Simulation summary

formula; space group; system; theory; result
Zr5C4N; C2/m; neutral V_C center (site 1 of 2), 30-site supercell; DFT (r2SCAN); mean density of states in a window of roughly ±0.4 eV centred on E_F 0.221 states/eV per atom
GaMg2; P6_3/mmc; -; DFT (r2SCAN); mean density of states in a window of roughly ±0.4 eV centred on E_F 0.381 states/eV per atom
Al2GaCr; I4/mmm; neutral Cr_Ga center, 32-site supercell; DFT-PBEsol; "mean density of states in a window of roughly ±0.4 eV centred on E_F 0.489 states/eV per atom; spin polarization around the Fermi energy 8.28 %; net spin magnetic moment per cell 2.608 Bohr magnetons; maximum local spin moment 2.240 Bohr magnetons"
AuRh2La2; Cmmm; -; hybrid DFT (HSE06); mean density of states in a window of roughly ±0.4 eV centred on E_F 0.491 states/eV per atom